Calculated properties

Q: What does one-shot HSE06 on r²SCAN+rVV10 orbitals and geometries give for a Pca2_1 Hf₀.₅Zr₀.₅O₂ (101) slab in vacuum (8 cation layers) (polarization along c, alternating Hf/Zr cation planes, 37 Å² surface cell with 1 O added per face in a peroxo configuration) (remark: not checked against measurements; it may have no barrier to the lower form; only metastable; the k-mesh can miss a band edge)?
A: The ionisation energy (polarization's positive face) is 5.49 eV, the ionisation energy (polarization's negative face) is 7.71 eV, the electron affinity (polarization's positive face) is 1.76 eV, the electron affinity (polarization's negative face) is 3.97 eV and the calculated band gap (counting any surface states) is 3.74 eV.